With r2SCAN+rVV10, we obtain for antipolar o-HfO₂ (Pbca) with C substituted at 3.12% of the cation sites (zero stress, one Hf₃₁CO₆₄ special quasirandom structure (SQS)) (remark: not checked against measurements) a theoretical band gap Eg (counting any defect levels) of 4.29 eV. Calculations on orthorhombic BaSn in No. 63 (crystal structure from r2SCAN, cell edges c, a, b in order of increasing length) with r2SCAN + spin-orbit coupling + Boltzmann transport with a constant relaxation time (remark: the same calculation in r2SCAN missed its lab check on Hall coefficients for a constant mean free path; the mean Hall coefficient's sign depends on the scattering that is assumed; so anisotropic that a polycrystal's value can lie far from the mean) yield an initial slope dρ_H/dB of the ordinary Hall resistivity for B ∥ a at 295 K (negative if electron-like) of 14.0 ×10⁻¹⁰ m³/C, a weak-field ordinary Hall coefficient at 295 K with the magnetic field along the b axis of 87.3 ×10⁻¹⁰ m³/C, an ordinary weak-field Hall coefficient at 295 K with the field along the c axis (negative for electron-like carriers) of 1.10 ×10⁻¹⁰ m³/C and a directional mean of the ordinary Hall coefficient for ωcτ ≪ 1 at 295 K (RH < 0 for electrons) of 34.1 ×10⁻¹⁰ m³/C. With CCSD(T)//ωB97X-D3(BJ), we obtain for the reaction TaCl₃(NH₂)(g) → TaCl₃(g) + NH₂(g) (remark: not checked against measurements; a ground state's spin is unsure) a ΔE_diss(0 K) of 4.00 eV. With optB88-vdW//r2SCAN+rVV10, we obtain for the reaction EtSH → SEt* + H* (by S-H scission, with the H going to the surface's N; EtSH = ethanethiol) on pristine TiN(100) (1.16 nm² of surface per supercell) (remark: not checked against measurements) a ΔEr for forming the adsorbed products from the non-interacting reactants of -0.78 eV. With r2SCAN+rVV10//rev-vdW-DF2, we obtain for SiI₂* → SiI* + I* on Si-terminated TiSi(210) (b < c < a) (remark: the same calculation in rev-vdW-DF2 missed its lab check) an Ea,app (from the gas-phase reactant) of -2.96 eV. Calculations on a surface Zn atom (bonded to 3 O, and to O of the adsorbate; 0.8 Å below the adsorbate-free surface's top heavy atom) beside intact adsorbed MoO2Cl2 on a-InGaZnO₄ with OH coverage of 6.9 nm⁻² (adsorbate coverage of 0.86 per nm²) with HSE06 ΔSCF on r2SCAN+rVV10 geometries (remark: its lab check passed, but had no case like this; one small patch, and a learned potential made the glass; the surface is metastable, as it has a lower form; partly dissociated, with a bond stretched by over 18%; at best metastable, as a reacted form is lower; a bond of the surface opens) yield a Zn 2p3/2 binding energy shift relative to the substrate peak of 0.27 eV. Calculations on the reaction O-H* + WF6 → O-WF5* + HF on amorphous Al₂O₃ with 7.2×10¹⁴ OH/cm² (1.11 nm² of surface per supercell) with r2SCAN+rVV10 (remark: one patch of a glass that a learned potential made; other bonds change too; the slab has a lower form) yield a H–F separation at the saddle point for the bond that forms of 1.01 angstrom, a W–O separation at the saddle point for the bond that forms of 1.85 angstrom, an O–H separation at the saddle point for the bond that breaks of 1.41 angstrom, a W–F separation at the saddle point for the bond that breaks of 2.74 angstrom, a lower bound on the imaginary frequency of the transition state of 99 cm^-1 and a zero-point correction to the activation energy measured from the separated reactants of 0.04 eV. With rev-vdW-DF2, we obtain for the dissociation of adsorbed CHNH into adsorbed HCN and H on the Hf/N-terminated HfN(100) surface (remark: this method missed its lab check; the program warned about an electronic state) an ETS − EIS, with the adsorbed reactant as initial state of 1.40 eV. Calculations on a surface Ru atom (bonded to 6 Al and 4 Ru, and to O and C of the adsorbate; 0.1 Å above the adsorbate-free surface's top heavy atom; one of 3 alike) beside intact adsorbed tricarbonyl(1,3-cyclohexadiene)ruthenium on bare RuAl(110) (coverage 1.00 per nm²) with r2SCAN ΔSCF on r2SCAN+rVV10 geometries (remark: its lab check passed, but had no case like this; its calibration, in a metal, may not carry over) yield a Ru 3d5/2 binding energy (referenced to the Fermi level, calibrated to one measured line) of 278.94 eV. Calculations on the reaction Si-O + HF → Si-F + H-O of one molecule with one Si-O bond in MgSiO₃ with an amorphous structure (one site chosen for a low-lying TS, bond length 1.64 Å, attacked Si neighbors: 4 O, leaving O neighbors: 1 Si + 2 Mg, angles to the bond: 125°, 141°) with r2SCAN+rVV10 (remark: this method missed its lab check on reaction energies; a learned potential made the glass; other bonds change too; the search is unsure in glasses with a metal; the molecule splits at another bond first) yield a net reaction energy E_rxn (reference: molecule in vacuum and empty glass matrix, negative values favorable) of -1.09 eV. Calculations on randomly placed Al atoms on Ir sites in Ir in Fm-3m (12.0 per 100 lattice sites, atoms at rest, averaged over directions) with r2SCAN + Kubo-Greenwood on PBEsol geometries (remark: not checked against measurements; spin-orbit coupling, which is left out, would probably raise it) yield a residual electrical resistivity of 52.6 micro-ohm cm and a residual resistivity per unit defect concentration of 4.4 μΩ cm per % of sites. Calculations on the reaction HfCl4 → HfCl3* + Cl* at a full inhibitor layer of acetylacetone (enol) (bound by Hacac → C5H7O2* + ½ H2; 2.7 per nm²), less one molecule per cell, on bare Co(0001) (1.47 nm² cell, gas at 10 Pa) with transition-state theory on optB88-vdW//r2SCAN+rVV10 (remark: not checked against measurements; from a constrained structure, not a true saddle; the product can fall back, so it assumes a further step that takes 1 s; with estimated vibrations) yield a log10 of the site-normalized net reaction rate in s⁻¹ at 150 °C, with competing channels neglected of -4.4, a log10 of the site-normalized net reaction rate in s⁻¹ at 250 °C, with competing channels neglected of -3.3 and a log10 of the site-normalized net reaction rate in s⁻¹ at 350 °C, with competing channels neglected of -2.6. Calculations on wurtzite GaN ((0001) film at -3% biaxial strain) with HSE06 on r2SCAN+rVV10 geometries (remark: this method missed its lab check) yield a theoretical band gap Eg of 3.37 eV. With r2SCAN+rVV10, we obtain for ZB AlN with O at 6.25% of the anion sites and charge-balancing vacancies at 2.08% of the cation sites (Al₄₇N₄₅O₃ supercell, zero stress) (remark: not checked against measurements) a relative energy with respect to the wurtzite phase of 51.0 meV per formula unit. With r2SCAN+rVV10, we obtain for adsorbed F atom on the bare (0001) surface of titanium (0.84 adsorbates per nm²) (remark: the slab's magnetism is unchecked; the slab's magnetism is probably much exaggerated) an E_def(surface) of 0.05 eV, an interaction energy of the deformed adsorbate and surface of -6.63 eV, a non-local van der Waals contribution to the adsorption energy of -0.08 eV, a ΔZPE of adsorption of 0.05 eV and a maximum harmonic frequency of the adsorbate of 410 cm^-1. Calculations on a pair of C49-ZrSi₂(001) leads joined through 7.3 × 10¹⁴ atoms cm⁻² of chlorine (bottom-up layer sequence, 0° between close-packed rows) with PBEsol + Landauer transport (remark: the same calculation in r2SCAN missed its lab check on sharp joins of pure metals; an idealized interface; may not be converged; a lower structure may exist) yield an areal resistance of 14.2 fΩ m², an average electron reflection coefficient of 84.4 % and a Landauer G/A of 0.05958 ×10¹⁵ S/m².